Q: What does HSE06 (relaxed in HSE06) give for amorphous indium germanium oxide (In:Ge = 5:1 in atomic ratio) with interstitial hydrogen (realization no. 6 of the 155-atom cell) (remark: a learned potential made the glass; not checked against measurements; the RPA puts such levels lower in energy)?
A: The transition level below conduction band (+1/-1, between each charge's most stable site, counting only the hydride at -1) is -1.23 eV and the transition level below conduction band (+1/-1, between each charge's most stable site) is -1.01 eV.

Q: What does HSE06-D3(BJ)//r2SCAN+rVV10 give for the etch step (*Ge)(*Si)GeCl2 + Cl(g) → (*Si)GeCl3 + *Ge• (Cl• breaking the Ge-Ge back bond; once the site has reacted with 1 Cl2) on Si0.5Ge0.5(100)-(2×1) with one Cl per dimer atom (at a site where one Ge atom starts bonded to Cl at 2.18, Cl at 2.27, Si at 2.44, Ge at 2.53 Å, 1.22 nm² cell) (remark: this method missed its lab check on barriers; includes the strain of a crowded layer; one random arrangement of the alloy; semilocal DFT tends to lower or remove radicals' barriers; the saddle may be that of another motion; without the halogen atom's spin-orbit coupling)?
A: The transition-state energy (relative to the separated reactants) is -0.16 eV.

Task: estimate the r2SCAN+rVV10 result for hydroxylated, reconstructed tetragonal SrTiO3(001) with a SrO termination, twofold Sr-bridging OH and lattice OH, following replacement of 3.3 OH per nm² by Cl (1.21 nm² surface cell) (remark: from a provisional projection).
Answer: mean Cl-Sr ICOHP (added Cl bonded to 2 Sr) -1.05 eV and mean Cl-Sr bond order ICOBI (added Cl bonded to 2 Sr) 0.16

Task: estimate the HSE06 band edges on the r2SCAN+rVV10 line-up result for a shorted capacitor of wurtzite Al0.67Sc0.33N (0001) on Pt(111) and under Pd(111) (8 cation planes thick, ordered alloy with zigzag chains of the rarer cation, fcc Pt and fcc Pd strained to fit the film, abrupt single-domain model, polarized toward the top interface) (remark: this method missed its lab check).
Answer: electron barrier (interface that the polarization points away from) 2.16 eV, electron barrier (interface that the polarization points toward) 2.14 eV, hole barrier (interface that the polarization points away from) 2.03 eV and hole barrier (interface that the polarization points toward) 2.05 eV

Q: What does hybrid DFT (HSE06) give for C replacing O, plus added H, near the interface of an amorphous Al2O3 layer on amorphous InGaZnO4 (6.9 angstroms inside the InGaZnO4 (amorphous) from interface 1) (remark: one site in one model; one charge is only metastable; includes a wider rearrangement of the stack; an unsure charge correction; its depth differs with its charge; this method missed its lab check)?
A: The transition level above valence band of amorphous InGaZnO4 (+5/+4) is 4.78 eV.

Task: estimate the hybrid DFT (HSE06) result for Al on Hf's site next to F on O's site in HfZrO4 (Pc) (polar orthorhombic phase, Hf and Zr in alternate (001) planes, charge -1, spin 1/2, on the O site with 2 Hf and 1 Zr at a mean 2.11 Å, about C1 symmetry, nucleus: Zr with 7 O at 2.04 to 2.30 Å, 3.55 Å from the atom with the most spin) (remark: not checked against measurements).
Answer: quadrupole coupling eQVzz/h of ⁹¹Zr 20.6 MHz and field-gradient asymmetry η 0.58

Q: What does harmonic transition-state theory on rev-vdW-DF2 give for the elementary step Al(CH3CH(CH2)CH3)3(ads) → Al(CH3CH(CH2)CH3)2(ads) + CH3CH(CH2)CH3(ads) on Cl-precovered Al3Sc(111) (mixed Al–Sc termination, 6.9 Cl nm⁻²) (surface cell area 2.03 nm²) (remark: this method missed its lab check on clean surfaces' barriers; the layer rearranges into a higher form than its reference, and a lower one may exist; may be too fast, as any rise to the separated fragments isn't counted)?
A: The log10 of the forward rate constant in s⁻¹ (200 °C) is 3.9, the log10 of the forward rate constant in s⁻¹ (300 °C) is 5.4 and the log10 of the forward rate constant in s⁻¹ (400 °C) is 6.5.

Task: estimate the RPBE at r2SCAN's lattice result for the Si–Zn complex (Si_Ga–Zn_Ga) in monoclinic gallium(III) oxide (charge 0, at a 4-fold site of Ga, C1 symmetry, local vibrational mode: the highest of 4, mainly a stretch of O-Si) (remark: its lab check passed, but had no case like this).
Answer: harmonic wavenumber 925 cm-1

Q: What does DD-PBE0 on HSE06 geometries give for Mo on In's site next to N on O's site in bixbyite In2O3 (Ia-3) (charge +1, spin 1/2, on the In site with 6 O at a mean 2.19 Å, about C1 symmetry, nucleus: N with 1 Mo at 1.76 Å and 3 In at 2.25 to 2.46 Å, part of the defect, 1.76 Å from the atom with the most spin)?
A: The isotropic ¹⁴N hyperfine coupling a is -5.12 MHz, the axial ¹⁴N hyperfine coupling b (A∥ = a + 2b) is 1.97 MHz, the quadrupole coupling eQVzz/h of ¹⁴N is -1.55 MHz and the net spin on the atom (in its Voronoi cell) is -0.062 electrons.

Q: What does rev-vdW-DF2 give for an isolated Nb adatom on the bare RuAl(110) surface?
A: The distance to the nearest Ru atom (at the easiest hop's saddle) is 2.22 Å, the height above the clean surface's outermost atom (at the easiest hop's saddle) is 1.77 Å, the Bader charge (at the easiest hop's saddle) is 0.31 e and the magnitude of its Hirshfeld spin moment (at the easiest hop's saddle) is 0.00 μB.

Task: estimate the r2SCAN+rVV10 result for a free-standing (10-10) film of 5 cation layers cut from hexagonal (P-3m1) La2O3 (indexed on a 3.9 × 3.9 × 6.1 Å cell, bare) (remark: not checked against measurements).
Answer: mean bond length of O bound to 2 cations (at the face with the lower vacuum level) 2.22 Å, mean Bader charge of O bound to 2 cations (at the face with the lower vacuum level) -1.35 e, mean bond length of O bound to 4 cations (at the face with the lower vacuum level) 2.47 Å and mean Bader charge of O bound to 4 cations (at the face with the lower vacuum level) -1.39 e

Q: What does DFT (r2SCAN) give for a Fe atom occupying an Y lattice site (Fe_Y) in bixbyite yttria (Y site in a shell of 6 O, mean radius 2.28 Å, charge states +1 and 0 with net moments of 4 μB and 5 μB respectively) (remark: from an extrapolated curve; such values missed their lab check)?
A: The relaxation energy (charge +1, from the geometry of charge 0) is 1.04 eV and the Huang Rhys factor (charge +1, from the geometry of charge 0) is 24.

Q: What does PBEsol + non-self-consistent spin-orbit coupling on rescaled r2SCAN geometries give for a free-standing 1.17 nm thick (112) film of Al3Hf (I4/mmm) (D022 structure, 5 atomic layers, 300 K, current along [11-1]) (remark: not checked against measurements)?
A: The ballistic conductance per width is 6.01 G₀/nm, the ballistic conductance per cross-sectional area is 0.397 ×10¹⁵ S/m², the ratio to the bulk's ballistic conductance per area is 0.828 and the ratio to the bulk's conductivity (at the same constant relaxation time) is 0.502.

Q: What does RPBE on rescaled r2SCAN geometries give for an additional O atom in a-Ti47N33O20 (single-cell value without ZPE, topmost saddle of the optimal percolation path, neighbors Ti (1.79 Å), Ti (2.11 Å), Ti (2.13 Å)) (remark: not checked against measurements; exchange with the host's own atoms wasn't searched, and may be easier; for H in metallic glasses such barriers are mostly above the measured ones; a learned potential made the glass)?
A: The activation energy of permeation (per atom, from triplet O2 gas) is -1.40 eV and the activation energy of diffusion is 2.75 eV.

Q: What does rev-vdW-DF2//r2SCAN+rVV10 give for the reaction O-H* + O-WCl5* → (O)2WCl4* + HCl (later ligand exchange; following O-H* + WCl6 → O-WCl5* + HCl; the grafted W is bonded to one O of the surface) on amorphous SiO2 with 4.1 OH/nm² (1.45 nm² surface cell) (remark: r2SCAN+rVV10 missed its lab check on barriers; may be largely strain; one patch of a glass that a learned potential made)?
A: The activation barrier is 1.75 eV and the reverse barrier (from the adsorbed products) is 1.26 eV.

Q: What does hybrid DFT (HSE06) give for the Mg–Mg complex (Mg_Si–Mg_Si) in β-silicon nitride (charge-state-specific ground-state geometry) (remark: the pair may not be bound; not checked against measurements)?
A: The transition level above valence band (-2/-3) is 2.35 eV, the pressure coefficient of the transition level's height above the valence band (-2/-3) is 29 meV/GPa and the pressure coefficient of the transition level's depth below the conduction band (-2/-3) is -16 meV/GPa.